DFT (LDA) predicts that WO3 [P-42_1m] (remark: doubtful: it includes the strain energy of another functional's geometry) has an energy relative to the P4/ncc structure of 2.96 meV/atom.